Formula & Space group & Method & Result \\
\hline
Ta$_3$Nb$_4$W$_2$ & C2/m & DFT-r2SCAN & field gradient Vzz (W) -5.67 ×10²¹ V/m²; field gradient's asymmetry (W) 0.71 \\
Ba$_4$Mn$_3$ScO$_{12}$ & R$\bar{3}$m & r²SCAN+U & net moment 0.00 μB/atom \\